PBEsol+D3(BJ) gives a (110)-oriented cubic gallium nitride surface (t_film = 11.3 Å) an ionization potential of 5.85 eV. When GaN (P63mc) is measured, the ionisation energy is 7.5 eV (p-type; sum of electron affinity and band gap).
PBE gives a (100)-oriented Ca4AsSbO surface (#107) (t_film = 4.6 Å) an electron affinity of 1.55 eV.
PBE gives a (010)-oriented ZrTiSi2 surface (#11) (t_film = 5.6 Å) a vacuum work function of 3.90 eV.
HSE06@PBE gives a neutral Sn-on-Mg antisite in Mg4SnSiO8 (F-43m) (28-atom cell) a theoretical widest gap in the density of states around E_F of 2.232 eV and a theoretical HOMO-LUMO energy gap ΔE_HL of 1.495 eV.